Calculated properties

With MACE-MPA-0+D3(BJ) (machine-learned potential), we obtain for lanthanum yttrium sulfide (P3m1) an elastic stiffness constant C44 of 40.28 GPa, a ν (Hill average) of 0.380, an aggregate compressional wave velocity VP of 4.546 km s⁻¹, a transverse acoustic velocity vT in polycrystalline form of 2.000 km s⁻¹ and a θD^el of 231.5 K.

Calculations on Ru2CoNiSi8 (R-3m) with SevenNet-0 (machine-learned potential) yield an elastic stiffness constant C44 of 10.62 GPa.

With PET-OMat-S (machine-learned potential), we obtain for Co6ZrVGe5 (P-6m2) an elastic stiffness constant C44 of 69.74 GPa.

With revPBE+D3, we obtain for rhombohedral antimony selenide an elastic stiffness constant C44 of 23.20 GPa.